Computed values

At the r²SCAN+rVV10 level, amorphous Si91B9 oxynitride with 85% N (remark: a learned potential made the glass) shows a density of 2.922 g/cc, an E-modulus of 226.480 GPa, an average cation coordination number of 3.953, an average distance between bonded atoms of 1.710 Å and a ΔE_form of -1.279 eV/atom.
At the r²SCAN+rVV10 level, melt-quenched amorphous In5Ge9As5Se81 (remark: a learned potential made the glass; its conductivities tend to be high) shows a Cahill-Watson-Pohl minimum thermal conductivity at T = 300 K of 0.25 W/(m K), a Cahill-Pohl minimum thermal conductivity at high temperature of 0.26 W/(m K), a longitudinal sound speed cL of 2.16 km/s and a shear-wave velocity VS of 1.16 km/s.